Calculated properties

MoFeIr6 in P4/mmm, neutral Fe-on-Ir antisite (next to 2 Fe, 8 Ir and 2 Mo), 32-atom cell | GGA-PBEsol (remark: not the ground state) | electronic density of states near the Fermi level (within about 0.4 eV) 0.887 states/eV per atom | spin polarisation near the Fermi level -0.32 % | net μ_spin per cell 14.65 μB | maximum local spin moment 2.816 μB
WRhPtNi in I-4m2 | GGA-PBEsol | electronic density of states near the Fermi level (within about 0.4 eV) 0.745 states/eV per atom
WRh3 in P63/mmc, scandium on the tungsten site (ScW), 1-in-6 replacement | r²SCAN | electronic density of states near the Fermi level (within about 0.4 eV) 0.649 states/eV per atom
Pt3SSe3Te2 in P1 | HSE | electronic density of states near the Fermi level (within about 0.4 eV) 0.221 states/eV per atom
Hf3Zr3IrSb2 in P31m | vdW-DF3-opt1 | electronic density of states near the Fermi level (within about 0.4 eV) 0.776 states/eV per atom
A15 Nb3Ir, sodium on the niobium site (NaNb), 1-in-24 replacement | v2-sregTM | electronic density of states near the Fermi level (within about 0.4 eV) 0.714 states/eV per atom
L12 AuCu3 in Pm-3m | HSE | electronic density of states near the Fermi level (within about 0.4 eV) 0.224 states/eV per atom
Ti10Ge7 in P-31m, V substituting for Ti (site 2 of 3), 1 in 20 | HSE | electronic density of states near the Fermi level (within about 0.4 eV) 0.472 states/eV per atom
In5S7 in C2/m | r2SCAN+SOC | electronic density of states near the Fermi level (within about 0.4 eV) 0.159 states/eV per atom
NbMo2Se4Te2, neutral Mo vacancy (next to 6 Se) in a sheet, 27-atom cell | WC | electronic density of states near the Fermi level (within about 0.4 eV) 0.501 states/eV per atom
Au5Ag4In2 in Pbam, neutral gold-site vacancy (VAu) (next to 8 Ag and 4 Au), 44-atom supercell | r2SCAN+D3(BJ) | electronic density of states near the Fermi level (within about 0.4 eV) 0.275 states/eV per atom
Hf6Fe5Rh in C2/m | GGA-PBEsol | electronic density of states near the Fermi level (within about 0.4 eV) 0.656 states/eV per atom | spin polarisation near the Fermi level 22.32 % | maximum local spin moment 0.335 μB